DFT results

PET-MAD-S 1.6 (machine-learned potential) predicts that In7Bi2 (P-31m) has a volume of 27.7 Å³ per atom.
WC predicts that ZrTi7Au2Ag2 (I4mm) (+2.25% biaxial strain in the (001) plane) has a near-Fermi-level density of states (DOS, window half-width ≈ 0.4 eV) of 0.792 states/eV per atom.